Calculated properties

According to SevenNet-0 (machine-learned potential), Ti3S [P6322] (on the lattice of Zr3S) (remark: doubtful: it relaxed to a cell whose proportions differ from the given one's by over 8%) has a bulk modulus B0 of 28 GPa.

At the PBEsol level, GaScBr6 [Fm-3m] (remark: without LO-TO splitting) shows a highest phonon wavenumber at q = 0 (without LO–TO splitting) of 223 cm-1.